Simulation summary

| compound | functional | remark | harmonic ΔG_ads at 200 °C, 10 Pa [eV] | harmonic ΔG_ads at 300 °C, 10 Pa [eV] | harmonic ΔG_ads at 400 °C, 10 Pa [eV] |
|---|---|---|---|---|---|
| CH3CH2CH3 adsorbed on the Mo(110) surface | rev-vdW-DF2 | this method missed its lab check on binding energies | 0.69 | 0.91 | 1.12 |